Calculated properties

Calculations on Mn2 Rh1 Ti3 in P4/mmm, tetragonal with DFT (r2SCAN) yield a density ρ of 7.22 g/cm3, a ΔE vs. competing phases of 11 meV/atom, an E_coh of 4.73 eV atom⁻¹ and a total density of states (TDOS) at E_F of 0.45 per eV per atom.
With G0W0 from r²SCAN, we obtain for Ba1 N2 Zr1 in P4/nmm, tetragonal (start: r²SCAN, carriers: electrons) (remark: or more) a m_e* (G0W0, heaviest direction) of 50 m0.
Calculations on Ca1 Sn4 Te5 in R-3m, rhombohedral with r²SCAN+rVV10 yield a cell volume per atom of 32.0 Å3/atom.
With DFT (r2SCAN), we obtain for Ga1 Pd1 Sc1 in Pnma, orthorhombic a net spin moment of 0.00 μB per atom.
With r²SCANh, we obtain for Cd7 Mg1 O8 in P3m1, trigonal a calculated band-gap energy of 1.22 eV.
With DFT (r2SCAN), we obtain for the (101) surface of CaAg2Ge2 in I4/mmm a surface energy of 0.90 J/m^2.
With DFT (LDA), we obtain for Hf2CuGe4 in Cmcm a formation energy of -0.53 eV atom⁻¹.
Calculations on As3 Ge2 Si1 in C2/m, monoclinic with r²SCAN+D4 yield a highest directional κ_L at 300 K (r2SCAN+vdW) of 37.6 W/(m K).